Computed values

| crystal | space group | case | functional | remark | isotope shift of the harmonic wavenumber (¹⁸O in place of ¹⁶O at the defect's O) [cm-1] | isotope shift of the harmonic wavenumber (¹⁸O in place of ¹⁶O at an O 1.44 Å from the defect's O) [cm-1] |
|---|---|---|---|---|---|---|
| indium gallium zinc oxide (InGaZnO4) | No. 10 | O_i-Si_Ga complex, Ga and Zn ordered in rows, charge +1, C1 but nearly Cs symmetry, local vibrational mode: the highest of 4, mainly a stretch of O-O | r2SCAN | its lab check passed, but had no case like this | -26.6 | -28.8 |